Computed values

Lu2CoIn3 [P6_3/mmc], uniaxial strain ε = -1.2% along [0001] by DFT-PBEsol -> net magnetic moment μ 0.01 μB per atom